DFT results

* gas-phase reaction Bi(NEtMe)3 → Bi(NHMe)(NEtMe)2 + C2H4: CCSD(T)//PBE0-D3(BJ) (remark: not checked against measurements) reaction enthalpy change, ΔH_rxn (298 K) 80.2 kJ mol⁻¹
* gas-phase reaction Ru(CH2CHCHCH2)(PhEt) → Ru(CH2CHCHCH2) + PhEt, PhEt: ethylbenzene: ωB97M(2)//PBE0-D3(BJ) (remark: not checked against measurements; far from the other functionals) molar enthalpy of reaction at 298 K 360.4 kJ mol⁻¹